Relaxed structures from a DFT study of Si on As's site at the Ga core of the Lomer edge dislocation in GaAs (F-43m)

They can include metastable forms and reference structures, such as a clean host or a free molecule. Learned potentials proposed many of the starting structures, and made any amorphous part.

The defect in the dipole's cell (As279Ga280Si, net moment 0.6 μB), relaxed in r2SCAN:
560
Lattice="19.9079 -20.1493 -2.0116 19.9108 20.1493 1.9971 0 0 16.0337" pbc="T T T"
Ga 19.955 -18.001 -0.009
As 22.051 -16.569 -0.01
As 18.075 -16.511 -0.009
Ga 20.444 -12.25 -0.01
Ga 24.436 -12.29 -0.011
Ga 16.549 -12.139 -0.008
Ga 12.633 -11.974 -0.006
As 26.514 -10.889 -0.011
As 18.535 -10.752 -0.009
As 22.457 -10.815 -0.011
As 10.616 -10.668 -0.004
As 14.64 -10.674 -0.008
Ga 8.626 -6.668 -0.001
Ga 12.602 -6.668 -0.007
Ga 16.503 -6.558 -0.008
Ga 20.372 -6.474 -0.009
Ga 24.38 -6.47 -0.01
Ga 28.469 -6.384 -0.011
Ga 32.583 -6.385 -0.011
As 10.615 -5.361 -0.003
As 6.722 -5.218 -0.001
As 14.508 -5.218 -0.006
As 18.361 -5.033 -0.007
As 22.321 -5.025 -0.009
As 26.359 -4.976 -0.01
As 34.693 -4.977 -0.012
As 30.526 -4.858 -0.011
Ga 9.391 -1.224 -0.005
Ga 11.831 -1.227 -0.004
Ga 5.563 -0.81 -0.003
Ga 15.663 -0.81 -0.007
Ga 1.544 -0.737 0
Ga 19.687 -0.737 -0.006
Ga 23.729 -0.697 -0.008
Ga 37.324 -0.696 -0.014
Ga 27.82 -0.622 -0.01
Ga 33.233 -0.621 -0.013
As 19.553 -19.402 1.995
Ga 18.294 -15.094 1.995
Ga 22.262 -15.143 1.992
As 20.33 -13.674 1.994
As 24.351 -13.746 1.991
As 16.478 -13.516 1.996
Ga 18.536 -9.358 1.995
Ga 22.459 -9.369 1.993
Ga 26.501 -9.4 1.992
Ga 10.616 -9.325 2
Ga 14.632 -9.328 1.996
As 8.606 -8.012 2.002
As 12.627 -8.012 1.997
As 16.582 -7.928 1.996
As 20.475 -7.898 1.995
As 24.466 -7.93 1.994
As 28.513 -7.881 1.993
Ga 10.609 -4.026 2
Ga 6.839 -3.853 2.003
Ga 14.386 -3.852 1.997
Ga 18.158 -3.618 1.996
Ga 22.131 -3.593 1.995
Ga 26.223 -3.521 1.994
Ga 34.83 -3.521 1.992
Ga 30.527 -3.365 1.993
As 8.79 -2.508 1.998
As 12.434 -2.51 2.003
As 5.116 -2.205 2.002
As 16.112 -2.205 1.999
As 20.05 -2.144 1.997
As 24.061 -2.116 1.996
As 36.99 -2.116 1.99
As 28.225 -2.024 1.994
As 32.827 -2.024 1.992
Ga 12.908 1.947 2.002
Ga 8.318 1.95 2
Ga 4.078 2.107 2.002
Ga 17.152 2.105 1.999
Ga 21.186 2.147 1.997
Ga 25.129 2.206 1.996
Ga 35.925 2.208 1.989
Ga 28.794 2.682 1.993
Ga 32.261 2.684 1.992
Si 10.614 3.103 2
As 6.274 3.436 2
As 14.956 3.432 2.003
As 19.089 3.577 2
As 23.067 3.637 1.998
As 26.771 3.934 1.995
As 34.283 3.936 1.991
As 30.527 4.28 1.993
Ga 8.599 7.699 2.001
Ga 12.635 7.698 2.002
Ga 16.705 7.857 2.001
Ga 20.698 7.897 1.999
Ga 24.594 8.01 1.997
Ga 28.511 8.175 1.994
As 10.617 9.231 2.001
As 14.628 9.259 2
As 18.685 9.331 2.001
As 22.608 9.395 1.998
As 26.504 9.475 1.997
Ga 24.637 13.59 1.998
Ga 16.764 13.679 2
Ga 20.769 13.674 1.999
As 18.821 15.124 1.998
As 22.78 15.115 1.998
Ga 10.614 4.584 3.947
Ga 19.952 -18.002 3.999
As 22.046 -16.567 3.997
As 18.074 -16.51 3.999
Ga 20.444 -12.25 3.998
Ga 24.436 -12.29 3.994
Ga 16.549 -12.139 4
Ga 12.633 -11.974 4.002
As 26.512 -10.886 3.999
As 18.535 -10.752 3.999
As 22.457 -10.815 3.997
As 10.616 -10.668 4.004
As 14.64 -10.674 4
Ga 8.626 -6.668 4.006
Ga 12.602 -6.668 4
Ga 16.504 -6.558 4
Ga 20.372 -6.474 3.999
Ga 24.38 -6.47 3.998
Ga 28.47 -6.384 3.997
Ga 32.583 -6.385 3.996
As 10.615 -5.36 4.003
As 6.722 -5.218 4.006
As 14.507 -5.218 4.001
As 18.361 -5.032 4
As 22.322 -5.025 3.999
As 26.359 -4.976 3.998
As 34.693 -4.977 3.996
As 30.526 -4.858 3.997
Ga 9.391 -1.224 4.005
Ga 11.829 -1.226 4.006
Ga 5.565 -0.81 4.008
Ga 15.663 -0.811 4.004
Ga 1.545 -0.736 4.006
Ga 19.687 -0.737 4.001
Ga 23.729 -0.697 4
Ga 37.324 -0.696 3.994
Ga 27.82 -0.622 3.998
Ga 33.233 -0.621 3.996
As 7.741 0.539 3.981
As 13.486 0.535 3.984
As 3.678 0.697 4.003
As 17.552 0.695 4
As 21.587 0.746 4.001
As 25.624 0.819 4
As 35.429 0.82 3.993
As 29.284 1.344 3.997
As 31.772 1.346 3.996
Ga 6.414 4.901 3.99
Ga 14.816 4.899 3.992
Ga 18.878 5.004 4.002
Ga 22.849 5.053 4.002
Ga 26.681 5.307 3.999
Ga 34.374 5.309 3.995
Ga 30.528 5.58 3.997
As 8.589 6.205 4.011
As 12.642 6.203 4.011
As 16.788 6.4 4.004
As 20.811 6.473 4.004
As 24.666 6.632 4.001
As 28.518 6.84 3.998
As 32.537 6.841 3.995
Ga 10.617 10.735 4.002
Ga 14.642 10.748 4.003
Ga 18.683 10.778 4.004
Ga 22.606 10.79 4.002
Ga 26.51 10.821 4.001
As 16.676 12.218 4.004
As 20.666 12.249 4.003
As 24.56 12.22 4.001
As 12.63 12.268 4.004
Ga 22.982 16.531 4.002
Ga 19.012 16.556 4.002
As 21.092 18.005 4
As 19.552 -19.402 6.004
Ga 18.294 -15.094 6.003
Ga 22.261 -15.143 6.001
As 20.33 -13.673 6.002
As 24.35 -13.742 6
As 16.478 -13.516 6.005
Ga 18.536 -9.358 6.003
Ga 22.459 -9.369 6.001
Ga 26.501 -9.398 6.002
Ga 10.616 -9.325 6.008
Ga 14.632 -9.328 6.004
As 8.606 -8.012 6.01
As 12.627 -8.012 6.005
As 16.583 -7.928 6.004
As 20.476 -7.899 6.003
As 24.466 -7.929 6.003
As 28.513 -7.88 6.002
Ga 10.609 -4.029 6.007
Ga 6.837 -3.857 6.011
Ga 14.387 -3.856 6.004
Ga 18.162 -3.621 6.005
Ga 22.131 -3.593 6.003
Ga 26.223 -3.521 6.002
Ga 34.83 -3.521 6
Ga 30.527 -3.365 6.001
As 8.788 -2.512 6.004
As 12.436 -2.513 6.008
As 5.113 -2.21 6.008
As 16.115 -2.209 6.004
As 20.05 -2.144 6.004
As 24.061 -2.116 6.004
As 36.99 -2.116 5.998
As 28.225 -2.024 6.002
As 32.827 -2.024 6
Ga 8.196 1.898 5.998
Ga 13.028 1.897 5.999
Ga 4.062 2.099 6.007
Ga 17.168 2.097 6.004
Ga 21.189 2.146 6.005
Ga 25.13 2.206 6.005
Ga 35.924 2.208 5.997
Ga 28.794 2.682 6.002
Ga 32.261 2.684 6
As 10.614 3.107 6.01
As 6.248 3.461 6.003
As 14.982 3.456 6.005
As 19.094 3.58 6.007
As 23.069 3.637 6.006
As 26.771 3.934 6.003
As 34.283 3.936 5.999
As 30.527 4.28 6.001
Ga 8.598 7.709 6.002
Ga 12.636 7.708 6.001
Ga 16.705 7.857 6.006
Ga 20.698 7.897 6.007
Ga 24.594 8.01 6.005
Ga 28.511 8.175 6.002
As 10.617 9.236 6.009
As 14.63 9.262 6.01
As 18.684 9.331 6.008
As 22.607 9.395 6.006
As 26.504 9.475 6.005
Ga 24.637 13.59 6.006
Ga 16.764 13.679 6.008
Ga 20.769 13.674 6.007
As 18.821 15.124 6.006
As 22.78 15.115 6.005
Ga 19.951 -18.002 8.008
As 22.044 -16.566 8.007
As 18.073 -16.51 8.008
Ga 20.444 -12.25 8.007
Ga 24.436 -12.29 8.006
Ga 16.549 -12.139 8.009
Ga 12.633 -11.974 8.011
As 26.514 -10.888 8.006
As 18.535 -10.752 8.008
As 22.457 -10.815 8.006
As 10.616 -10.668 8.012
As 14.64 -10.674 8.009
Ga 8.626 -6.67 8.015
Ga 12.601 -6.67 8.009
Ga 16.504 -6.559 8.008
Ga 20.374 -6.476 8.008
Ga 24.38 -6.469 8.006
Ga 28.47 -6.383 8.006
Ga 32.583 -6.384 8.005
As 10.615 -5.361 8.012
As 6.721 -5.221 8.014
As 14.508 -5.22 8.009
As 18.362 -5.034 8.008
As 22.321 -5.025 8.008
As 26.359 -4.976 8.006
As 34.693 -4.977 8.005
As 30.526 -4.857 8.006
Ga 9.393 -1.24 8.012
Ga 11.829 -1.241 8.013
Ga 5.55 -0.822 8.014
Ga 15.676 -0.822 8.01
Ga 1.54 -0.74 8.015
Ga 19.691 -0.74 8.009
Ga 23.73 -0.698 8.008
Ga 37.323 -0.697 8.003
Ga 27.821 -0.622 8.007
Ga 33.233 -0.622 8.004
As 7.743 0.525 8.009
As 13.484 0.522 8.012
As 3.675 0.696 8.013
As 17.556 0.695 8.01
As 21.588 0.746 8.01
As 25.625 0.818 8.009
As 35.429 0.82 8.002
As 29.284 1.344 8.006
As 31.772 1.346 8.005
Ga 10.616 4.617 8.011
Ga 6.407 4.902 8.008
Ga 14.822 4.899 8.009
Ga 18.879 5.004 8.011
Ga 22.849 5.053 8.01
Ga 26.681 5.307 8.007
Ga 34.374 5.309 8.003
Ga 30.528 5.58 8.005
As 8.583 6.207 8.011
As 12.649 6.207 8.011
As 16.79 6.403 8.013
As 20.811 6.473 8.012
As 24.666 6.632 8.009
As 28.518 6.841 8.007
As 32.537 6.841 8.004
Ga 10.618 10.738 8.011
Ga 14.642 10.751 8.013
Ga 18.683 10.778 8.012
Ga 22.606 10.789 8.011
Ga 26.51 10.821 8.009
As 16.677 12.219 8.013
As 20.666 12.249 8.011
As 24.559 12.219 8.009
As 12.63 12.269 8.013
Ga 22.978 16.527 8.01
Ga 19.012 16.556 8.01
As 21.091 18.005 8.007
As 19.552 -19.402 10.013
Ga 18.294 -15.094 10.012
Ga 22.261 -15.143 10.012
As 20.33 -13.673 10.011
As 24.35 -13.742 10.011
As 16.478 -13.516 10.013
Ga 18.536 -9.358 10.012
Ga 22.459 -9.37 10.011
Ga 26.501 -9.398 10.01
Ga 10.616 -9.326 10.016
Ga 14.632 -9.328 10.013
As 8.606 -8.012 10.019
As 12.627 -8.012 10.014
As 16.583 -7.929 10.013
As 20.476 -7.899 10.012
As 24.466 -7.929 10.01
As 28.513 -7.88 10.01
Ga 10.609 -4.032 10.017
Ga 6.836 -3.861 10.02
Ga 14.389 -3.86 10.013
Ga 18.164 -3.623 10.013
Ga 22.133 -3.594 10.012
Ga 26.223 -3.521 10.011
Ga 34.83 -3.522 10.009
Ga 30.527 -3.365 10.01
As 8.787 -2.516 10.015
As 12.437 -2.517 10.02
As 5.112 -2.213 10.019
As 16.115 -2.212 10.015
As 20.051 -2.145 10.014
As 24.061 -2.116 10.012
As 36.99 -2.116 10.007
As 28.225 -2.024 10.011
As 32.827 -2.024 10.009
Ga 8.185 1.901 10.017
Ga 13.04 1.9 10.018
Ga 4.056 2.096 10.019
Ga 17.173 2.095 10.016
Ga 21.19 2.146 10.014
Ga 25.13 2.206 10.013
Ga 35.924 2.208 10.006
Ga 28.794 2.682 10.01
Ga 32.261 2.684 10.009
As 10.614 3.099 10.018
As 6.242 3.462 10.016
As 14.987 3.458 10.019
As 19.095 3.581 10.017
As 23.069 3.637 10.015
As 26.772 3.934 10.012
As 34.283 3.936 10.008
As 30.527 4.281 10.009
Ga 8.601 7.707 10.018
Ga 12.633 7.707 10.018
Ga 16.705 7.857 10.017
Ga 20.698 7.896 10.016
Ga 24.594 8.01 10.014
Ga 28.511 8.175 10.011
As 10.617 9.236 10.018
As 14.628 9.26 10.017
As 18.684 9.331 10.017
As 22.607 9.395 10.015
As 26.504 9.475 10.013
Ga 24.636 13.588 10.014
Ga 16.764 13.68 10.016
Ga 20.768 13.672 10.015
As 18.821 15.124 10.014
As 22.779 15.113 10.013
Ga 19.953 -18.002 12.017
As 22.046 -16.567 12.016
As 18.074 -16.51 12.016
Ga 20.444 -12.25 12.016
Ga 24.436 -12.29 12.017
Ga 16.549 -12.139 12.017
Ga 12.633 -11.974 12.019
As 26.512 -10.885 12.013
As 18.535 -10.752 12.017
As 22.457 -10.815 12.015
As 10.616 -10.668 12.021
As 14.64 -10.674 12.017
Ga 8.626 -6.67 12.024
Ga 12.601 -6.67 12.018
Ga 16.504 -6.56 12.017
Ga 20.374 -6.475 12.016
Ga 24.381 -6.47 12.015
Ga 28.47 -6.384 12.015
Ga 32.583 -6.385 12.015
As 10.615 -5.361 12.023
As 6.721 -5.221 12.025
As 14.508 -5.22 12.019
As 18.362 -5.034 12.018
As 22.322 -5.025 12.017
As 26.359 -4.976 12.015
As 34.692 -4.977 12.013
As 30.526 -4.858 12.014
Ga 9.393 -1.24 12.022
Ga 11.829 -1.242 12.023
Ga 5.55 -0.822 12.024
Ga 15.676 -0.822 12.02
Ga 1.54 -0.74 12.025
Ga 19.691 -0.74 12.019
Ga 23.73 -0.698 12.017
Ga 37.323 -0.697 12.011
Ga 27.821 -0.622 12.015
Ga 33.233 -0.622 12.013
As 7.743 0.525 12.024
As 13.484 0.522 12.026
As 3.674 0.696 12.024
As 17.555 0.694 12.021
As 21.588 0.746 12.019
As 25.625 0.818 12.018
As 35.429 0.82 12.01
As 29.284 1.344 12.014
As 31.772 1.346 12.013
Ga 10.615 4.618 12.025
Ga 6.408 4.902 12.026
Ga 14.822 4.899 12.027
Ga 18.879 5.004 12.022
Ga 22.849 5.053 12.019
Ga 26.681 5.308 12.016
Ga 34.374 5.309 12.012
Ga 30.528 5.58 12.014
As 8.584 6.207 12.024
As 12.648 6.206 12.024
As 16.79 6.403 12.023
As 20.811 6.473 12.021
As 24.666 6.632 12.018
As 28.518 6.841 12.015
As 32.537 6.841 12.012
Ga 10.618 10.738 12.024
Ga 14.643 10.751 12.021
Ga 18.683 10.777 12.022
Ga 22.606 10.789 12.019
Ga 26.51 10.821 12.018
As 16.677 12.219 12.02
As 20.666 12.248 12.02
As 24.559 12.219 12.018
As 12.63 12.269 12.021
Ga 22.976 16.525 12.018
Ga 19.01 16.555 12.019
As 21.09 18.004 12.017
As 19.553 -19.402 14.021
Ga 18.294 -15.094 14.021
Ga 22.263 -15.143 14.022
As 20.33 -13.674 14.02
As 24.352 -13.746 14.02
As 16.477 -13.516 14.021
Ga 18.536 -9.358 14.021
Ga 22.459 -9.369 14.019
Ga 26.501 -9.4 14.02
Ga 10.616 -9.325 14.025
Ga 14.632 -9.328 14.021
As 8.606 -8.012 14.028
As 12.627 -8.012 14.023
As 16.582 -7.928 14.022
As 20.476 -7.898 14.021
As 24.466 -7.93 14.019
As 28.513 -7.881 14.019
Ga 10.609 -4.028 14.027
Ga 6.837 -3.857 14.029
Ga 14.388 -3.856 14.022
Ga 18.162 -3.621 14.022
Ga 22.132 -3.594 14.021
Ga 26.223 -3.521 14.019
Ga 34.83 -3.522 14.018
Ga 30.527 -3.365 14.018
As 8.788 -2.512 14.027
As 12.436 -2.514 14.031
As 5.113 -2.21 14.031
As 16.114 -2.209 14.027
As 20.051 -2.144 14.023
As 24.061 -2.116 14.021
As 36.99 -2.116 14.016
As 28.225 -2.024 14.019
As 32.827 -2.024 14.017
Ga 8.195 1.898 14.037
Ga 13.03 1.896 14.037
Ga 4.062 2.099 14.03
Ga 17.168 2.097 14.027
Ga 21.189 2.146 14.023
Ga 25.13 2.206 14.022
Ga 35.924 2.208 14.015
Ga 28.794 2.682 14.019
Ga 32.261 2.684 14.017
As 10.615 3.107 14.024
As 6.247 3.461 14.03
As 14.982 3.457 14.032
As 19.094 3.58 14.026
As 23.069 3.637 14.023
As 26.771 3.934 14.02
As 34.283 3.936 14.016
As 30.527 4.281 14.018
Ga 8.597 7.709 14.035
Ga 12.637 7.709 14.034
Ga 16.704 7.856 14.029
Ga 20.698 7.897 14.025
Ga 24.594 8.01 14.022
Ga 28.511 8.175 14.019
As 10.617 9.235 14.026
As 14.63 9.263 14.024
As 18.684 9.331 14.026
As 22.607 9.395 14.024
As 26.504 9.475 14.022
Ga 24.636 13.588 14.023
Ga 16.763 13.678 14.025
Ga 20.768 13.673 14.024
As 18.82 15.123 14.023
As 22.779 15.113 14.023
As 3.677 0.697 16.034
As 17.553 0.695 16.031
As 21.587 0.746 16.027
As 25.624 0.819 16.026
As 35.429 0.82 16.019
As 29.284 1.344 16.023
As 31.772 1.346 16.022
Ga 6.414 4.901 16.044
Ga 14.816 4.897 16.045
Ga 18.877 5.004 16.031
Ga 22.849 5.053 16.028
Ga 26.681 5.307 16.024
Ga 34.374 5.309 16.02
Ga 30.528 5.58 16.022
As 8.589 6.204 16.025
As 12.643 6.204 16.025
As 16.788 6.4 16.032
As 20.811 6.473 16.029
As 24.666 6.632 16.026
As 28.518 6.841 16.024
As 32.537 6.841 16.021
Ga 10.618 10.735 16.032
Ga 14.642 10.749 16.031
Ga 18.683 10.778 16.03
Ga 22.606 10.79 16.028
Ga 26.51 10.821 16.026
As 16.676 12.218 16.029
As 20.666 12.249 16.028
As 24.559 12.219 16.027
As 12.63 12.268 16.03
Ga 22.978 16.527 16.027
Ga 19.011 16.555 16.028
As 21.09 18.005 16.027
As 7.741 0.538 16.052
As 13.486 0.536 16.055
Ga 10.617 4.584 16.086
